Simulation summary

Y3MgCo intermetallic (space group P-1) | r²SCAN | average volume of yttrium atoms by Bader partitioning: 22.6 Å³ | average volume of magnesium atoms by Bader partitioning: 35.4 Å³ | average volume of cobalt atoms by Bader partitioning: 29.7 Å³